{"compound": "LaNO4", "space_group": "I41/amd", "system": "(110) surface, 10.0 Å film", "method": "PBE", "mean distance to the nearest neighbour [Å]": 1.570, "distance between the film's outermost nuclei [Å]": 9.188, "shortest distance between two atoms [Å]": 1.322}